{"compound": "MnTiTe4", "space_group": "P-3m1", "method": "r2SCAN+rVV10", "log moment slope with log volume": 0.88, "hydrostatic bulk modulus [GPa]": 27.1}
{"compound": "orthorhombic AlTi5", "space_group": "Cmmm", "method": "r²SCAN", "log moment slope with log volume": 4.33, "hydrostatic bulk modulus [GPa]": 109}